DFT results

BEEF-vdW run on (100)-oriented Hf3Si2 surface (#127), 7.0 Å film finished: mean density of states in a window of roughly ±0.2 eV centred on EF = 1.082 states/eV per atom
DFT-PBEsol run on Zn5Ir4, (110) surface slab, about 11 Å thick ({100} on the underlying cubic axes) finished: mean density of states in a window of roughly ±0.2 eV centred on EF = 0.787 states/eV per atom
vdW-DF-cx run on Ga4Al4N5As3 (Cm), neutral Al vacancy (next to 2 N), 32-atom cell, from the pure elements (remark: doubtful: it includes the strain energy of another functional's geometry) finished: formation energy = 2.06 eV
GAM run on GaNb4Sb2 (#140) (remark: doubtful: it includes the strain energy of another functional's geometry) finished: E_f = -0.32 eV atom⁻¹
DFT-HSE06 run on Al2O3 (#194) finished: theoretical smallest direct gap = 6.254 eV [expt.: Al2O3 (α, R-3c): band gap 8.8 eV (direct)]
DFT-r2SCAN run on (110)-oriented Au4MnHf surface (#123), 9.8 Å film finished: net spin moment = 0.67 Bohr magnetons per atom
DFT-PBEsol run on Ru3TaSi2 (#123) finished: V/N = 13.3 Å^3/atom
r2SCAN+SOC run on Y4SiSe3 (I4/mmm) finished: mean density of states in a window of roughly ±0.2 eV centred on EF = 0.338 states/eV per atom